Calculated properties

BaPd9Ge2 (space group I4_1/amd, tetragonal) | DFT-r2SCAN | formation energy from the elements: -0.47 eV/atom